Buckingham (force field) run on TiO2-II [Pbcn], +1.5% biaxial strain in the (100) plane finished: E(ε) − E(0) = 3.482 meV atom⁻¹, mean biaxial stress (tension positive) = 3.680 GPa
GGA-PBEsol run on Cs2CdPbBr6 [P4/mmm], +1.5% biaxial strain in the (100) plane finished: E(ε) − E(0) = 2.757 meV atom⁻¹, mean biaxial stress (tension positive) = 0.793 GPa
GGA-PBEsol run on W2S3Se, ultrathin sheet, +1% in-plane uniaxial strain perpendicular to the shortest lattice vector, other dimensions fixed finished: E(ε) − E(0) = 1.183 meV atom⁻¹, uniaxial stress (tension positive) = 1.430 N/m
PET-OMat-S (machine-learned potential) run on orthorhombic HfZrTi2O8 [C222, orthorhombic], +0.75% (001) biaxial strain finished: E(ε) − E(0) = 0.911 meV atom⁻¹, mean biaxial stress (tension positive) = 1.473 GPa